Computed values

reduced-density amorphous InGaZnO4 (ρ = 4.75 g cm⁻³), O atom (bonded to 1 In, 1 Ga and 1 Zn; 2.43 Å from the defect) at an O vacancy holding one H (charge -1; as H on metal; the missing O was bonded to 2 In, 1 Ga and 1 Zn; nearest metals Zn at 2.1 Å, Ga at 2.2 Å, In at 2.6 Å, Ga at 3.2 Å and In at 3.2 Å) | HSE06 on r2SCAN geometries (remark: such values missed their lab check; a learned potential made the glass; it may ionize in a larger cell; metals trap two of the electrons, and in HSE06 such forms are almost never as stable as charge +1; includes a lasting rearrangement of the glass) | NQCC C_Q for ¹⁷O 5.26 MHz
amorphous multicomponent oxide with In, Ga and Zn cations in a mole ratio of 5:1:6, O atom (bonded to 1 In and 3 Zn; 3.64 Å from the defect) at an O vacancy (charge +2; the missing O was bonded to 2 In and 1 Ga; nearest metals In at 2.2 Å, Ga at 2.5 Å, Zn at 3.2 Å, Zn at 3.3 Å and In at 3.3 Å) | LAK on r2SCAN geometries (remark: such values missed their lab check; a learned potential made the glass; includes a lasting rearrangement of the glass; the sign means little, as η is near 1) | NQCC C_Q for ¹⁷O 1.88 MHz
amorphous multicomponent oxide with In, Ga and Zn cations in a mole ratio of 4:1:1, O atom (bonded to 3 In at 2.01 to 2.14 Å), quenched sample no. 3, free of defects | r2SCAN (remark: such values missed their lab check; a learned potential made the glass) | NQCC C_Q for ¹⁷O 5.43 MHz | asymmetry parameter η of the electric field gradient tensor 0.65
non-crystalline Ga-Zn oxide of metal composition Ga:Zn = 1:5, O atom (neighbours Zn at 1.86 Å (which has 4 O), Zn at 1.90 Å (4 O), Zn at 1.93 Å (4 O); 2.78 Å from the defect) at an O vacancy holding one H (charge -1; as H on metal; the missing O was bonded to 4 Zn; nearest metals Zn at 1.8 Å, Zn at 1.8 Å, Zn at 2.2 Å, Zn at 2.7 Å and Zn at 3.3 Å) | r2SCAN (remark: such values missed their lab check; a learned potential made the glass; metals trap two of the electrons, and in HSE06 such forms are almost never as stable as charge +1) | NQCC C_Q for ¹⁷O 4.04 MHz | asymmetry parameter η of the electric field gradient tensor 0.46
amorphous In-Ga-Zn oxide (In:Ga:Zn = 2:1:1), O atom (bonded to 2 Ga and 1 Zn at 1.79 to 2.00 Å), defect-free, quenched sample 7 | HSE06 on r2SCAN geometries (remark: such values missed their lab check; a learned potential made the glass) | NQCC C_Q for ¹⁷O 3.87 MHz
amorphous multicomponent oxide with In, Ga and Zn cations in a mole ratio of 1:3:2, O atom (bonded to 2 In and 1 Ga at 1.84 to 2.16 Å), quenched sample no. 5, free of defects | HSE06 on r2SCAN geometries (remark: such values missed their lab check; a learned potential made the glass) | NQCC C_Q for ¹⁷O 6.06 MHz